At the r²SCAN level, Cs24Cr7O24(AsO4) (P1) (remark: the magnetic order is undecided) shows a magnetization M of 0.05 μB/atom. At the r2SCAN+rVV10 level, tetragonal Pb4Se3S (P4/mmm) shows a magnetization M of 0.00 μB/atom. At the r²SCAN level, tetragonal MnCo3Al4 (I4/mmm) (remark: the magnetic order is undecided) shows a magnetization M of 0.00 μB/atom. According to r²SCAN, InAsF6 (R-3) has a magnetization M of 0.00 μB/atom. At the r²SCAN level, rhombohedral In2Se2S (R3m) shows a magnetization M of 0.00 μB/atom. At the r²SCAN level, Bi3WO7 (C2) shows a magnetization M of 0.00 μB/atom. At the r2SCAN+U level, triclinic Ba8PrCr7F40 (P1) (remark: 4f moments left out; the magnetic order is undecided) shows a magnetization M of 0.05 μB/atom. According to r2SCAN+rVV10, orthorhombic SmInS3 (Pmc21) (remark: 4f moments left out) has a magnetization M of 0.00 μB/atom. According to r²SCAN, GdWO4Br (P-1) (remark: the magnetic order is undecided) has a magnetization M of 0.00 μB/atom. At the r²SCAN level, orthorhombic HfIrCu (Imma) shows a magnetization M of 0.00 μB/atom. According to r²SCAN, Fe6Ga2Al (P-3m1) has a magnetization M of 1.66 μB/atom. According to r2SCANh, Ca23MgSn4O32 (Cmmm) has a magnetization M of 0.00 μB/atom.